With r²SCAN, we obtain for a (201) slab of cubic BaPtGa in P2<sub>1</sub>3, cubic a work function Φ of 2.94 eV. Calculations on the (103) surface of Ti3CN2 in Immm with r²SCAN yield a work function Φ of 3.11 eV. Calculations on a (11-26) slab of rhombohedral Ti<sub>3</sub>N<sub>2</sub> in R-3c, rhombohedral with r2SCAN+rVV10 yield a work function Φ of 3.29 eV. Calculations on a (110) slab of tetragonal YMg<sub>8</sub>Cu<sub>4</sub> in I4/mmm, tetragonal with r²SCAN yield a work function Φ of 3.73 eV. With PBEsol, we obtain for the (310) surface of A15 Nb3Si in Pm-3n a work function Φ of 4.07 eV. Calculations on a (11-24) slab of hexagonal ScVB<sub>4</sub> in P6/mmm, hexagonal with PBEsol yield a work function Φ of 4.14 eV. Calculations on a (001) slab of tetragonal Ag<sub>2</sub>CuSnS<sub>4</sub> in I-42m, tetragonal with r2SCAN+rVV10 yield a work function Φ of 5.52 eV. With r²SCAN, we obtain for a (111) slab of orthorhombic Gd<sub>2</sub>Tl<sub>3</sub>Sn<sub>3</sub> in Pmmm, orthorhombic a work function Φ of 3.74 eV. Calculations on a (201) slab of monoclinic Pd<sub>4</sub>Cu<sub>3</sub> in C2/m, monoclinic with r²SCAN yield a work function Φ of 4.95 eV. Calculations on a (111) slab of cubic Gd<sub>3</sub>SnN in Pm-3m, cubic with r²SCAN yield a work function Φ of 3.56 eV. Calculations on a (210) slab of cubic LaPtSi in P2<sub>1</sub>3, cubic with r²SCAN yield a work function Φ of 3.71 eV. Calculations on a (332) slab of tetragonal Zr<sub>2</sub>Si in I4/mcm, tetragonal with r²SCAN yield a work function Φ of 3.91 eV.